r2SCAN+rVV10 gives a-Si0.84Mg0.16O0.75N0.72 (remark: a learned potential made the glass; this method failed its lab check; its conductivities tend to be low) an Allen–Feldman thermal conductivity κAF at T = 600 K of 1.46 W/mK.
r2SCAN+rVV10 predicts that a-ZrO2–HfO2–Y2O3 (73.9 mol% ZrO2, 17.4 mol% HfO2, 8.7 mol% Y2O3) (remark: a learned potential made the glass; this method failed its lab check; its conductivities tend to be low) has an Allen–Feldman thermal conductivity κAF at T = 100 K of 0.480 W/mK, an Allen–Feldman thermal conductivity κAF at T = 150 K of 0.681 W/mK, an Allen–Feldman thermal conductivity κAF at T = 200 K of 0.824 W/mK, an Allen–Feldman thermal conductivity κAF at T = 250 K of 0.922 W/mK, an Allen–Feldman thermal conductivity κAF at T = 400 K of 1.07 W/mK and an Allen–Feldman thermal conductivity κAF at T = 500 K of 1.12 W/mK.
r2SCAN+rVV10 gives a-Ge10Sb28Se42S20 (at.%) (remark: a learned potential made the glass; this method failed its lab check; its conductivities tend to be low) an Allen–Feldman thermal conductivity κAF at T = 600 K of 0.161 W/mK.
r2SCAN+rVV10 gives a-ZnO–In2O3–ZrO2 (71.9 mol% ZnO, 12.4 mol% In2O3, 15.7 mol% ZrO2) (remark: a learned potential made the glass; this method failed its lab check; its conductivities tend to be low) an Allen–Feldman thermal conductivity κAF at T = 600 K of 0.951 W/mK.
r2SCAN+rVV10 predicts that amorphous Sn60Zn40 oxide (remark: a learned potential made the glass; this method failed its lab check; its conductivities tend to be low) has an Allen–Feldman thermal conductivity κAF at T = 600 K of 0.954 W/mK.
r2SCAN+rVV10 gives a-Hf0.56Al0.35Si0.09O1.11N0.48 (remark: a learned potential made the glass; this method failed its lab check; its conductivities tend to be low) an Allen–Feldman thermal conductivity κAF at T = 600 K of 0.987 W/mK.
r2SCAN+rVV10 predicts that amorphous Ti39Hf31Zr19Nb11 oxide (remark: a learned potential made the glass; this method failed its lab check; its conductivities tend to be low) has an Allen–Feldman thermal conductivity κAF at T = 100 K of 0.420 W/mK, an Allen–Feldman thermal conductivity κAF at T = 150 K of 0.606 W/mK, an Allen–Feldman thermal conductivity κAF at T = 200 K of 0.747 W/mK, an Allen–Feldman thermal conductivity κAF at T = 250 K of 0.851 W/mK, an Allen–Feldman thermal conductivity κAF at T = 400 K of 1.02 W/mK and an Allen–Feldman thermal conductivity κAF at T = 500 K of 1.07 W/mK.
r2SCAN+rVV10 gives a-Ge18Sb45Se6S31 (at.%) (remark: a learned potential made the glass; this method failed its lab check; its conductivities tend to be low) an Allen–Feldman thermal conductivity κAF at T = 600 K of 0.160 W/mK.
r2SCAN+rVV10 predicts that amorphous Hf49Al40Zn11 oxide (remark: a learned potential made the glass; this method failed its lab check; its conductivities tend to be low) has an Allen–Feldman thermal conductivity κAF at T = 100 K of 0.370 W/mK, an Allen–Feldman thermal conductivity κAF at T = 150 K of 0.541 W/mK, an Allen–Feldman thermal conductivity κAF at T = 200 K of 0.678 W/mK, an Allen–Feldman thermal conductivity κAF at T = 250 K of 0.781 W/mK, an Allen–Feldman thermal conductivity κAF at T = 400 K of 0.954 W/mK and an Allen–Feldman thermal conductivity κAF at T = 500 K of 1.01 W/mK.
r2SCAN+rVV10 gives a-SnO2–Ga2O3 (78.8 mol% SnO2, 21.2 mol% Ga2O3) (remark: a learned potential made the glass; this method failed its lab check; its conductivities tend to be low) an Allen–Feldman thermal conductivity κAF at T = 600 K of 0.962 W/mK.
r2SCAN+rVV10 predicts that a-ZrO2–Al2O3 (77.3 mol% ZrO2, 22.7 mol% Al2O3) (remark: a learned potential made the glass; this method failed its lab check; its conductivities tend to be low) has an Allen–Feldman thermal conductivity κAF at T = 600 K of 1.29 W/mK.
r2SCAN+rVV10 gives a-SnO2–ZnO (73 mol% SnO2, 27 mol% ZnO) (remark: a learned potential made the glass; this method failed its lab check; its conductivities tend to be low) an Allen–Feldman thermal conductivity κAF at T = 100 K of 0.445 W/mK, an Allen–Feldman thermal conductivity κAF at T = 150 K of 0.593 W/mK, an Allen–Feldman thermal conductivity κAF at T = 200 K of 0.695 W/mK, an Allen–Feldman thermal conductivity κAF at T = 250 K of 0.767 W/mK, an Allen–Feldman thermal conductivity κAF at T = 400 K of 0.879 W/mK and an Allen–Feldman thermal conductivity κAF at T = 500 K of 0.912 W/mK.
r2SCAN+rVV10 predicts that a-B10C64H26 (mass density 2.076 g cm⁻³) (remark: a learned potential made the glass; this method failed its lab check; its conductivities tend to be low) has an Allen–Feldman thermal conductivity κAF at T = 600 K of 2.08 W/mK.
r2SCAN+rVV10 predicts that amorphous Hf40Ta23Te37 oxide (remark: a learned potential made the glass; this method failed its lab check; its conductivities tend to be low) has an Allen–Feldman thermal conductivity κAF at T = 100 K of 0.320 W/mK, an Allen–Feldman thermal conductivity κAF at T = 150 K of 0.427 W/mK, an Allen–Feldman thermal conductivity κAF at T = 200 K of 0.507 W/mK, an Allen–Feldman thermal conductivity κAF at T = 250 K of 0.566 W/mK, an Allen–Feldman thermal conductivity κAF at T = 400 K of 0.666 W/mK and an Allen–Feldman thermal conductivity κAF at T = 500 K of 0.699 W/mK.
r2SCAN+rVV10 predicts that a-Ge12Sb22Se13S53 (at.%) (remark: a learned potential made the glass; this method failed its lab check; its conductivities tend to be low) has an Allen–Feldman thermal conductivity κAF at T = 100 K of 0.138 W/mK, an Allen–Feldman thermal conductivity κAF at T = 150 K of 0.151 W/mK, an Allen–Feldman thermal conductivity κAF at T = 200 K of 0.157 W/mK, an Allen–Feldman thermal conductivity κAF at T = 250 K of 0.160 W/mK, an Allen–Feldman thermal conductivity κAF at T = 400 K of 0.164 W/mK and an Allen–Feldman thermal conductivity κAF at T = 500 K of 0.165 W/mK.
r2SCAN+rVV10 predicts that a-Ge32Sb33Te35 (at.%) (remark: a learned potential made the glass; this method failed its lab check; its conductivities tend to be low) has an Allen–Feldman thermal conductivity κAF at T = 600 K of 0.160 W/mK.
r2SCAN+rVV10 predicts that a-Ge9As19S72 (at.%) (remark: a learned potential made the glass; this method failed its lab check; its conductivities tend to be low) has an Allen–Feldman thermal conductivity κAF at T = 600 K of 0.176 W/mK.
r2SCAN+rVV10 predicts that a-Ga2O3–In2O3–SnO2 (38.7 mol% Ga2O3, 29.4 mol% In2O3, 31.9 mol% SnO2) (remark: a learned potential made the glass; this method failed its lab check; its conductivities tend to be low) has an Allen–Feldman thermal conductivity κAF at T = 600 K of 0.894 W/mK.
r2SCAN+rVV10 predicts that a-ZrO2–La2O3–Al2O3–SiO2 (51.4 mol% ZrO2, 21.5 mol% La2O3, 17.4 mol% Al2O3, 9.7 mol% SiO2) (remark: a learned potential made the glass; this method failed its lab check; its conductivities tend to be low) has an Allen–Feldman thermal conductivity κAF at T = 600 K of 0.977 W/mK.
r2SCAN+rVV10 predicts that a-SiO2–P2O5 (83.7 mol% SiO2, 16.3 mol% P2O5) (remark: a learned potential made the glass; this method failed its lab check; its conductivities tend to be low) has an Allen–Feldman thermal conductivity κAF at T = 100 K of 0.397 W/mK, an Allen–Feldman thermal conductivity κAF at T = 150 K of 0.551 W/mK, an Allen–Feldman thermal conductivity κAF at T = 200 K of 0.660 W/mK, an Allen–Feldman thermal conductivity κAF at T = 250 K of 0.740 W/mK, an Allen–Feldman thermal conductivity κAF at T = 400 K of 0.885 W/mK and an Allen–Feldman thermal conductivity κAF at T = 500 K of 0.939 W/mK.
r2SCAN+rVV10 gives a-TiO2–PbO (73 mol% TiO2, 27 mol% PbO) (remark: a learned potential made the glass; this method failed its lab check; its conductivities tend to be low) an Allen–Feldman thermal conductivity κAF at T = 100 K of 0.384 W/mK, an Allen–Feldman thermal conductivity κAF at T = 150 K of 0.560 W/mK, an Allen–Feldman thermal conductivity κAF at T = 200 K of 0.689 W/mK, an Allen–Feldman thermal conductivity κAF at T = 250 K of 0.781 W/mK, an Allen–Feldman thermal conductivity κAF at T = 400 K of 0.930 W/mK and an Allen–Feldman thermal conductivity κAF at T = 500 K of 0.976 W/mK.
r2SCAN+rVV10 gives a-Bi2O3–PbO–Ta2O5 (39.8 mol% Bi2O3, 49.6 mol% PbO, 10.5 mol% Ta2O5) (remark: a learned potential made the glass; this method failed its lab check; its conductivities tend to be low) an Allen–Feldman thermal conductivity κAF at T = 100 K of 0.236 W/mK, an Allen–Feldman thermal conductivity κAF at T = 150 K of 0.305 W/mK, an Allen–Feldman thermal conductivity κAF at T = 200 K of 0.355 W/mK, an Allen–Feldman thermal conductivity κAF at T = 250 K of 0.389 W/mK, an Allen–Feldman thermal conductivity κAF at T = 400 K of 0.442 W/mK and an Allen–Feldman thermal conductivity κAF at T = 500 K of 0.458 W/mK.
r2SCAN+rVV10 predicts that a-SiO0.55N0.97 (remark: a learned potential made the glass; this method failed its lab check; its conductivities tend to be low) has an Allen–Feldman thermal conductivity κAF at T = 600 K of 1.62 W/mK.
r2SCAN+rVV10 gives a-Ga28As36S36 (at.%) (remark: a learned potential made the glass; this method failed its lab check; its conductivities tend to be low) an Allen–Feldman thermal conductivity κAF at T = 600 K of 0.242 W/mK.